When cyclo[C(CH2CH3)(SiH3)CHCHCHCH] adsorbed on Ni/Si-terminated NiSi(010) (axes b < a < c) is calculated with rev-vdW-DF2, the vibrational zero-point energy change accompanying adsorption is -0.01 eV, the q_ads (Bader) is -1.25 e, the work function change upon adsorption at one adsorbate per 1.16 nm² is -0.78 eV and the largest harmonic frequency of the adsorbed species is 3101 cm^-1. When an interstitial N atom (N_i) in cubic intermetallic PtAl2 [No. 225] is calculated with RPBE (remark: not checked against measurements), the relative formation energy of N (most stable site = 0) under extreme Pt-rich conditions, at which a native defect forms at no energy cost is 0.16 eV, the relative formation energy of N (most stable site = 0) under extreme Al-rich conditions, at which a native defect forms at no energy cost is 1.57 eV and the formation energy relative to the most stable N site, at the midpoint of the chemical potential range is 0.86 eV. We ran optB88-vdW//rev-vdW-DF2 on the surface step WCl* + H* → W* + HCl* over Si-terminated WSi2(112) (tetragonal phase) (remark: this method puts whole depositions too far uphill) and found that its ΔE_rxn (species adsorbed separately) is 2.83 eV. When Mo((CH3)3CN)2(CH3NCH2)(N(CH3)2) adsorbed on Mo(111) is calculated with rev-vdW-DF2 (remark: this method missed its lab check), the formation energy referenced to solid Mo and gas-phase CH4, NH3 and H2 is 5.47 eV. When a bilayer of α-In2Se3-type In2S3 (fourfold side down) sliding from AbBcA BcCaB to AbBcA CaAbC stacking (sites lettered from the bottom, anions in capitals) is calculated with rev-vdW-DF2 (remark: not checked against measurements; rough, as the gap is nearly or fully closed; a layer's own planes slip at some shifts, so it may keep its form only by symmetry), the change in the electrostatic potential rise from the vacuum below to the vacuum above is 4.8 mV and the switchable 2D polarization (half the absolute change in out-of-plane dipole moment per unit area) is 0.021 pC/m. When a Ru-site vacancy (V_Ru) in orthorhombic ruthenium silicide Ru2Si [No. 62] is calculated with PBEsol + transition-state theory with r²SCAN vibrations (remark: the same calculation in r2SCAN missed its lab check on diffusion in compounds), the log10 D_d ∥ b (defect diffusivity in cm²/s, T = 300 °C) is -15.6. When SbF2Br⁻(g) → SbFBr⁻(g) + F(g) is calculated with ωB97M-V//ωB97X-D3(BJ) (remark: not checked against measurements; a ground state's spin is unsure), the ΔE of dissociation at 0 K is 4.56 eV. When an O atom (bonded to 2 In and 1 Zn; 3.43 Å from the defect) at interstitial H (charge +1; as a hydroxyl; nearest metals Zn at 2.5 Å, In at 2.6 Å, Ga at 2.6 Å, Zn at 2.6 Å and Zn at 2.8 Å) in amorphous InGaZnO4 of low density (4.75 g/cm³) is calculated with HSE06 on r²SCAN geometries (remark: such values missed their lab check; a learned potential made the glass; includes a lasting rearrangement of the glass), the nuclear quadrupole coupling constant C_Q of ¹⁷O is 5.22 MHz. When the reaction IrCp(CO)2(g) + 12 H2O(g) → Ir(s) + 7 CO2(g) + 29/2 H2(g) is calculated with rev-vdW-DF2 (remark: this method missed its lab check, putting depositions too far uphill), the ΔE_rxn (electronic) is 3.55 eV, the reaction free energy ΔG(T = 200 °C, p_i = 1 bar for each gas) is -3.01 eV, the reaction free energy ΔG(T = 300 °C, p_i = 1 bar for each gas) is -3.85 eV and the reaction free energy ΔG(T = 400 °C, p_i = 1 bar for each gas) is -4.74 eV. When (Al + Ta)-doped rutile TiO2 (8-f.u. cell, Ti sites substituted with 1 Al and 1 Ta) (lowest arrangement found, (110) film clamped to the lattice of MoO2, space group Cm) is calculated with r²SCAN+rVV10 (remark: not checked against measurements; for one orientation of the dopants), the average bond length at the Ti sites is 1.921 angstrom, the smallest nearest-neighbor distance around Ti is 1.813 angstrom, the effective coordination number of Ti is 5.5, the largest titanium shift from the ideal position is 0.26 angstrom, the average bond length at the Al sites is 1.864 angstrom and the smallest nearest-neighbor distance around Al is 1.851 angstrom. When an In atom (bonded to 5 O at 2.08 to 2.24 Å) in amorphous oxide with a metal composition of In:Ga:Zn = 4:2:3 (defect-free, quenched sample 3) is calculated with r²SCAN (remark: such values missed their lab check, which had only other elements; a learned potential made the glass), the ¹¹⁵In NQCC (C_Q) is 325 MHz and the η (EFG) is 0.65. When the transition state for the gas-phase ligand-exchange reaction Al(CH3)2Cl + SiH2Cl2 → AlH(CH3)Cl + SiHCl2CH3 (singlet path) is calculated with ωB97X-D3(BJ), the absolute value of the imaginary frequency is 164 cm^-1, the Al···Si separation in the additional bonding contact between the reactants is 2.58 angstrom, the Mayer bond order for the additional inter-reactant Al-Si bond is 0.30 and the Hirshfeld charge of the first reactant fragment is 0.06 e. We ran PBE0-D3(BJ)//ωB97X-D3(BJ) on the gas-phase dissociative electron attachment e⁻ + Si(GeH3)(OMe)3 → Si(OMe)3 + GeH3⁻ (remark: not checked against measurements) and found that its 0 K thermochemical threshold energy is 1.64 eV. When the gas-phase dissociative electron attachment e⁻ + HfEt(NMe2)2 → HfEt(NMe2)⁻ + NMe2 is calculated with B2GP-PLYP-D3(BJ)//ωB97X-D3(BJ) (remark: not checked against measurements), the 0 K thermochemical threshold energy is 3.77 eV. We ran B2GP-PLYP-D3(BJ)//ωB97X-D3(BJ) on the gas-phase dissociative ionization e⁻ + c-C4HF7 → C4HF6⁺ (SMILES F[C]1C(F)C(F)(F)C1(F)F) + F + 2 e⁻ (parent molecule: heptafluorocyclobutane) (remark: this method's mean absolute error is over its lab check's limit) and found that its 0 K thermochemical threshold energy is 14.38 eV. When the band of the antisymmetric deformation of CH3 bonded to C (mixed with the scissor of CH2 bonded to C and N; antisymmetric deformation of CH3 bonded to N; 6 modes per cell) at the reacting site after the step O-H* + Hf(NEtMe)4 → O-Hf(NEtMe)3* + HNEtMe on amorphous SiO2 surface model (OH coverage = 4.1 nm⁻²) (1.5 nm² cell) is calculated with rev-vdW-DF2 (remark: not checked against measurements; one small patch, and a learned potential made the glass; the product may have lower forms), the infrared intensity per cell for polarization perpendicular to the surface is 18 km/mol. When gaseous CuCp(OH2) (name: aqua(cyclopentadienyl)copper) is calculated with ωB97X-D3(BJ), the energy of zero-point vibrations is 2.921 eV. We ran r²SCAN-D4//ωB97X-D3(BJ) on the gas-phase dissociative electron attachment e⁻ + MoF5 → MoF4 + F⁻ (remark: not checked against measurements) and found that its 0 K thermochemical threshold energy is 1.06 eV. We ran rev-vdW-DF2 on the reaction SiH2Cl2* → SiHCl2* + H* on Si-terminated CoSi2(111) precovered with 5.4 SiCl per nm² (1.12 nm² cell) (remark: this method missed its lab check on clean surfaces' barriers; the clean surface's value is doubtful) and found that its transition-state energy relative to that on the clean surface, both referenced to the gas phase is 0.25 eV. We ran HISS on B on Ga's site next to a vacancy of Ga in wurtzite GaN [P63mc] (net spin 1 μB at charge -2 and 0 μB at charge -3) (remark: from an extrapolated curve; such barriers missed their lab check, and real ones can be far lower) and found that its E_b,p (classical, CC diagram, q = -3 before capture) is 1.36 eV. We ran r²SCAN+rVV10 on the 180° polarization domain wall on (10-10) in wurtzite-structure Zn0.833Be0.167O (the zigzag inversion boundary IDB*, one random arrangement of 216 sites) and found that its a-axis lattice parameter (single domain) is 3.129 angstrom and its single-domain lattice constant c is 5.063 angstrom. We ran r²SCAN + Boltzmann transport with a constant relaxation time on tetragonal intermetallic NbBe12 [No. 139] (r2SCAN structure) (remark: this method missed its lab check on Hall coefficients for a constant mean free path) and found that its weak-field ordinary Hall coefficient at 295 K with the magnetic field along the a axis is 4.46 ×10⁻¹⁰ m³/C, its low-field ordinary Hall coefficient R_H at 295 K for B ∥ c is 9.09 ×10⁻¹⁰ m³/C and its ordinary R_H at 295 K (low-field limit, directional average, negative if electron-like) is 6.00 ×10⁻¹⁰ m³/C. We ran RPBE on rescaled PBEsol geometries on a freestanding 0.63-nm-diameter nanowire oriented along the [100] direction of cubic Pt [No. 225] (8 atoms per repeat) (remark: this method missed its lab check on elements' work functions) and found that its work function is 5.06 eV. When Ga-As bond oxidation in an aqueous medium with H2O2 as the oxidizing agent (GaAs represented by a Ga(OH)2(H2O)-AsH2 cluster) (no further explicit waters, etchant at 1 mol/L, multistep oxidation) is calculated with DLPNO-CCSD(T)/CBS//B3LYP-D4 plus ωB97M-V/SMD solvation (remark: this method missed its lab check; B3LYP-D4 and ωB97M-V disagree, so the saddle may be misplaced; the metal has fewer neighbors than in many solids, so may react far more easily than its film; the metal may hold too few waters; ωB97M-V's barriers on metals are below measured ones), the Gibbs energy of activation at 25 °C taken as the largest increase from the reactants or any preceding minimum is 121.2 kJ mol⁻¹ and the base-10 logarithm of the per-bond Eyring rate in s⁻¹ at 25 °C and an etchant concentration of 1 mol L⁻¹ is -8.4. When the gas-phase reaction TeMe2 + H2O → TeMe(OH) + CH4 is calculated with transition-state theory on ωB97M(2)//PBE0-D3(BJ) (remark: not checked against measurements; the barrier from the reactants' complex may be much higher), the log10 of the effective first-order rate constant in s⁻¹ for 100 Pa of coreactant at 200 °C is -26.2, the log10 of the effective first-order rate constant in s⁻¹ for 100 Pa of coreactant at 300 °C is -21.1 and the log10 of the effective first-order rate constant in s⁻¹ for 100 Pa of coreactant at 400 °C is -17.5. When Al(C2H5)F(a) → AlF(a) + C2H5(a) at the Al-terminated Al3Ta(110) surface is calculated with rev-vdW-DF2 (remark: this method puts whole depositions too far uphill), the ΔE_rxn (species adsorbed separately) is 0.78 eV. When gaseous Ni(mmp)2 (mmp: 1-methoxy-2-methyl-2-propoxo) is calculated with ωB97M-V//PBE0-D3(BJ), the ground-state multiplicity is 3. When the gas-phase dissociative electron attachment e⁻ + Me2O → OCH3⁻ + CH3 (parent molecule: dimethyl ether) is calculated with r²SCAN-D4//ωB97X-D3(BJ) (remark: not checked against measurements), the 0 K thermochemical threshold energy is 1.75 eV. We ran scalar-relativistic PBE0 on a pair of neutral Ag and Sn atoms in vacuum (lowest electronic state found, relative to the separate atoms) (remark: not checked against measurements) and found that its two-body interaction energy at 0.8 Å separation is 654.6 eV, its two-body interaction energy at 0.9 Å separation is 411.7 eV, its two-body interaction energy at 1 Å separation is 266.3 eV, its two-body interaction energy at 1.1 Å separation is 174.6 eV, its two-body interaction energy at 1.2 Å separation is 113.1 eV and its two-body interaction energy at 1.3 Å separation is 72.28 eV. We ran HSE06 ΔSCF on r²SCAN+rVV10 geometries on a surface Al atom (bonded to 3 N, and to F of the adsorbate; level with the adsorbate-free surface's top heavy atom; Al-N 1.82 to 2.05 Å, Al-adsorbate F 1.76 Å) beside intact adsorbed WF6 on clean AlN(10-10) (coverage 1.08 per nm²) (remark: its lab check passed, but had no case like this; partly dissociated, with a bond stretched by over 18%; its calibration, in a metal, may not carry over; at best metastable, as a reacted form is lower) and found that its binding energy E_b of the aluminum 2p3/2 level with respect to the vacuum level of the surface without adsorbates (calibrated to one measured line) is 79.21 eV. We ran r²SCAN+rVV10 on the reaction [C6H6N]* + Hf(OiPr)4 → OiPr* + [C6H6N]Hf(OiPr)3 (Hf(OiPr)4 = tetraisopropoxohafnium) at a full inhibitor layer of aniline (bound by aniline → C6H6N* + ½ H2; 5.4 per nm²), less one molecule per cell, on clean Cu(111) surface (1.48 nm² cell) (remark: not checked against measurements; a surface atom is drawn up, over an unknown barrier; an inhibitor lifts off the surface, over an unknown barrier; from a constrained structure, not a true saddle) and found that its apparent activation energy relative to the separated reactants is 2.20 eV and its activation barrier from the adsorbed state is 3.07 eV. We ran DD-r²SCAN on a Bi-for-Si substitution (Bi_Si) in β-N4Si3 (net spin 1 μB at charge 0 and 0 μB at charge -1, in a metastable form at charge 0) (remark: it has rearranged away from the named sites; one charge is never the lowest (negative U)) and found that its (0/-) charge transition level above the VBM is 2.37 eV and its (0/-) charge transition level below the CBM is 4.58 eV.